{"compound": "cubic AgMgSr₂", "space_group": "Fm3̄m", "system": "point defect Cd_{Mg}, 1 in 8", "method": "r2SCAN meta-GGA", "a-axis length [angstrom]": 8.073, "⟨dNN⟩ (dopant site, 8-fold coordination) [angstrom]": 3.430, "volume change per atom [%]": -0.651}
{"compound": "tetragonal AlPt₃", "space_group": "I4/mcm", "system": "point defect Mn_{Al}, 1 in 8", "method": "r2SCAN meta-GGA", "remark": "doubtful: the cell's symmetry or starting geometry may have kept it from a lower structure", "a-axis length [angstrom]": 5.501, "lattice parameter c [angstrom]": 7.798, "⟨dNN⟩ (dopant site, 12-fold coordination) [angstrom]": 2.769, "volume change per atom [%]": 0.011}
{"compound": "trigonal PdCaTeO₆", "space_group": "P312", "method": "HSE06 hybrid DFT", "a-axis length [angstrom]": 5.137, "lattice parameter c [angstrom]": 5.076, "density ρ [g/cm3]": 5.298, "mean nearest-neighbour distance [angstrom]": 1.982, "average distance between Te and its 6 nearest neighbours [angstrom]": 1.925}
{"compound": "Sc3ZrO6", "space_group": "P21/m", "method": "r2SCAN meta-GGA", "a-axis length [angstrom]": 8.510, "b-axis length [angstrom]": 3.115, "lattice parameter c [angstrom]": 8.733}
{"compound": "HfSnS2Te2", "space_group": "P-3m1", "system": "I substituting for S, 1 in 8", "method": "r²SCAN+D3(BJ)", "a-axis length [angstrom]": 3.847, "lattice parameter c [angstrom]": 13.03, "⟨dNN⟩ (dopant site, 3-fold coordination) [angstrom]": 3.039, "volume change per atom [%]": 5.663}
{"compound": "tetragonal RuMoNb₂", "space_group": "P4/mmm", "method": "r2SCAN meta-GGA", "a-axis length [angstrom]": 4.512, "lattice parameter c [angstrom]": 3.181}
{"compound": "Sc4GeO8", "space_group": "C2/m", "method": "r2SCAN meta-GGA", "a-axis length [angstrom]": 12.19, "b-axis length [angstrom]": 3.094, "lattice parameter c [angstrom]": 9.901}
{"compound": "cubic Co₇Ta", "space_group": "Fm3̄m", "method": "r2SCAN meta-GGA", "a-axis length [angstrom]": 7.168}
{"compound": "trigonal RuTi₂Sr₃O₉", "space_group": "P3̄m1", "method": "r2SCAN meta-GGA", "a-axis length [angstrom]": 5.531, "lattice parameter c [angstrom]": 6.780}
{"compound": "MnAl12", "space_group": "Im-3", "system": "W substituting for Mn, 1 in 4", "method": "r2SCAN meta-GGA", "a-axis length [angstrom]": 7.448, "⟨dNN⟩ (dopant site, 12-fold coordination) [angstrom]": 2.703, "volume change per atom [%]": 1.336}
{"compound": "InTi₂N MAX phase", "system": "point defect Gd_{In}, 1 in 8", "method": "DFT (PBEsol)", "a-axis length [angstrom]": 3.063, "lattice parameter c [angstrom]": 14.02, "⟨dNN⟩ (dopant site, 12-fold coordination) [angstrom]": 3.050, "volume change per atom [%]": 1.604}
{"compound": "orthorhombic RbFr₄Br₅", "space_group": "Immm", "method": "HSE06 hybrid DFT", "a-axis length [angstrom]": 5.214, "b-axis length [angstrom]": 7.419, "lattice parameter c [angstrom]": 26.21, "density ρ [g/cm3]": 4.510, "mean nearest-neighbour distance [angstrom]": 3.655, "min. internuclear distance [angstrom]": 3.551}
{"compound": "tetragonal BiLa₂O₂", "space_group": "I4/mmm", "system": "point defect Ce_{La}, 10% Ce", "method": "DFT (PBEsol)", "a-axis length [angstrom]": 4.032, "lattice parameter c [angstrom]": 13.81, "⟨dNN⟩ (dopant site, 4-fold coordination) [angstrom]": 2.247, "volume change per atom [%]": -1.889}
{"compound": "tetragonal Al₆MoZr", "space_group": "P4/mmm", "system": "point defect Hf_{Zr}, 1 in 4", "method": "r2SCAN meta-GGA", "a-axis length [angstrom]": 3.854, "lattice parameter c [angstrom]": 8.599, "⟨dNN⟩ (dopant site, 12-fold coordination) [angstrom]": 2.855, "volume change per atom [%]": -0.318}
{"compound": "BaSi2", "space_group": "P6/mmm", "system": "Ni substituting for Si, 1 in 24", "method": "r2SCAN meta-GGA", "a-axis length [angstrom]": 4.098, "lattice parameter c [angstrom]": 5.154, "⟨dNN⟩ (dopant site, 3-fold coordination) [angstrom]": 2.235, "volume change per atom [%]": -0.130}
{"compound": "CaCu5-type Co₅Y", "system": "point defect Cu_{Co} (6-fold site), 10% Cu", "method": "DFT (PBEsol)", "a-axis length [angstrom]": 4.832, "lattice parameter c [angstrom]": 3.911, "⟨dNN⟩ (dopant site, 6-fold coordination) [angstrom]": 2.417, "volume change per atom [%]": 0.549}